- Zr3S2Se3Te (Cm): HSE06+D3 theoretical E$_g$ (direct) 0.607 eV
- Cu1 O4 Zn3 (Pm$\bar{3}$m, No. 221): LDA+U electronic density of states near the Fermi level (within about 0.4 eV) 0.216 states/eV per atom